Calculated properties

1. tetragonal Sr2Y2Sn2O [I4/mmm]: DFT-r2SCAN stiffness coefficient c11 114 GPa, stiffness coefficient c12 42.4 GPa, stiffness coefficient c13 24.1 GPa, stiffness coefficient c33 85.4 GPa, stiffness coefficient c44 30.8 GPa, stiffness coefficient c66 59.8 GPa
2. triclinic C10H15N3OS [P-1]: r²SCAN+rVV10 stiffness coefficient c44 10.6 GPa, stiffness coefficient c55 7.6 GPa, stiffness coefficient c66 10.1 GPa, stiffness coefficient c14 1.9 GPa, stiffness coefficient c15 6.1 GPa, stiffness coefficient c16 0.6 GPa
3. YInSe3 [R3m]: r²SCAN+rVV10 stiffness coefficient c11 81.3 GPa, stiffness coefficient c12 28.1 GPa, stiffness coefficient c13 17.6 GPa, stiffness coefficient c33 47.7 GPa, stiffness coefficient c44 13.1 GPa, stiffness coefficient c14 5.5 GPa
4. SrCaPdSi3 [Fmmm]: DFT-r2SCAN stiffness coefficient c44 30.1 GPa, stiffness coefficient c55 55.1 GPa, stiffness coefficient c66 36.5 GPa